compound & space group & case & theory & remark & result \\
\hline
Mo3TiC2Sn2 & P3m1, #156 & using the Nb3TiC2Sn2 cell parameters & TM & - & density of states within about 0.2 eV of the Fermi level 0.616 states/eV per atom \\
Mo2VC2 & R-3m & on the lattice of Ta2VC2 & PBEsol & - & density of states within about 0.2 eV of the Fermi level 0.696 states/eV per atom; Drude plasma energy (mean over directions) 5.510 eV; Drude plasma energy (in the basal plane) 5.879 eV; Drude plasma energy (along c) 4.687 eV; resistivity times mean free path, ρλ (mean over directions) 7.685 10⁻¹⁶ Ω m²; resistivity times mean free path, ρλ (in the basal plane) 6.902 10⁻¹⁶ Ω m² \\
HfZrPb & P4/nmm & on the lattice of HfZrSn & r2SCAN & - & density of states within about 0.2 eV of the Fermi level 0.657 states/eV per atom \\
MgPd2Ag & Fm-3m, #225 & - & optB88-vdW & - & density of states within about 0.2 eV of the Fermi level 0.204 states/eV per atom; mean Fermi velocity 9.440 10⁵ m/s \\
Ni3Co4Ge2 & P-3m1, #164 & - & PBEsol & - & density of states within about 0.2 eV of the Fermi level 1.146 states/eV per atom; spin polarisation near the Fermi level -53.06 %; shear modulus (Hill average) 47.77 GPa; Young's modulus (Hill average) 133.4 GPa; elastic constant C11 359.3 GPa; elastic constant C12 172.2 GPa \\
SrLaAgGe & F-43m, #216 & - & r2SCAN & doubtful & density of states within about 0.2 eV of the Fermi level 0.344 states/eV per atom; mean Fermi velocity 3.535 10⁵ m/s; Drude plasma energy (mean over directions) 2.171 eV; resistivity times mean free path, ρλ (mean over directions) 67.74 10⁻¹⁶ Ω m² \\
quaternary Heusler CrFeCoGa & F-43m & - & PBEsol & - & density of states within about 0.2 eV of the Fermi level 1.028 states/eV per atom; mean Fermi velocity 1.002 10⁵ m/s; spin polarisation near the Fermi level 94.82 %; shear modulus (Hill average) 62.87 GPa; Young's modulus (Hill average) 172.4 GPa; elastic constant C11 250.8 GPa \\
delta′-Ti2N & - & under biaxial strain of -1% in the (100) plane & r2SCAN & - & density of states within about 0.2 eV of the Fermi level 0.427 states/eV per atom; energy relative to the unstrained cell 3.044 meV/atom; mean in-plane stress, positive in tension -3.943 GPa \\